Calculated properties

At the PBE+D3(BJ) level, a sheet of WS2 shows a conduction band minimum below the vacuum level of 3.76 eV.

At the optB88-vdW level, a sheet of SnBiSbTe4 (two layers, turned 180°, Te over Te) (remark: doubtful) shows a conduction band minimum below the vacuum level of 4.66 eV.

According to r²SCAN, a 2D sheet of molybdenum(IV) selenide (2L, parallel orientation, Se eclipsing Se) has a conduction band minimum below the vacuum level of 3.97 eV.

According to r2SCAN+D3(BJ), a 2D sheet of plumbous iodide (2L, parallel orientation, I eclipsing I) has a conduction band minimum below the vacuum level of 3.70 eV.

According to HSE06+D3(BJ)-ATM, a 2D sheet of hafnium(IV) selenide has a conduction band minimum below the vacuum level of 4.82 eV.

At the LDA level, a sheet of InSe shows a conduction band minimum below the vacuum level of 4.49 eV.

According to LDA, a 2D sheet of AsBiSe2Te (2L, parallel, top-layer Te over bottom-layer Se) (remark: doubtful) has a conduction band minimum below the vacuum level of 5.35 eV.

According to vdW-DF-cx, a 2D sheet of Bi2Se2Te has a conduction band minimum below the vacuum level of 4.79 eV.